DFT results

Calculations on O on C's site in a stack of monoclinic HfO2(001) between Ti3AlC(001) electrodes (2.1 Å inside the electrode from interface 1, at a site bonded to 6 Ti, 7.5×10¹³ per cm²) with HSE06 hybrid DFT (remark: one site in one model; run without spin; not checked against measurements) yield a formation energy at the electrode's Fermi level (against O2 molecules and graphite) of -2.82 eV.

With scalar-relativistic PBE0, we obtain for the isolated neutral Br–Hf diatomic system (lowest electronic state found, relative to the separated-atom limit) (remark: not checked against measurements; lacks spin-orbit coupling, which matters here) a pair interaction energy at an interatomic distance of 1.8 Å of 2.762 eV, a pair interaction energy at an interatomic distance of 2 Å of -1.962 eV and a pair interaction energy at an interatomic distance of 2.2 Å of -3.853 eV.

With PBE0-D3(BJ)//ωB97X-D3(BJ), we obtain for cleavage of the SiFCl₂–I bond in gas-phase SiFCl₂I (remark: not checked against measurements) a 0 K bond dissociation energy of 3.16 eV.

With PBE0-D3(BJ)/SMD//B3LYP-D4, we obtain for the aqueous-phase hydrolysis of the Si-O linkage by H₃O⁺ in the Si(CH₃)(OH)₂-OSi(OH)₃ cluster representing a low-κ organosilicate dielectric (3 additional explicit H₂O, etchant at 1 mol L⁻¹, associative reaction path) (remark: this method missed its lab check; the change with temperature is unreliable; probably too high, as the hydronium must stay beside the bond) a log10 of the Eyring rate constant per bond (s⁻¹) at 80 °C and 1 M etchant of -3.7 and a log10 of the Eyring rate constant per bond (s⁻¹) at 160 °C and 1 M etchant of -2.5.